DFT results

Within PET-OMat-S (machine-learned potential), HfN3Zr2 (space group Immm, #71) is found to have a softest optical mode frequency at q = 0 (negative if unstable) of 122.9 cm⁻¹.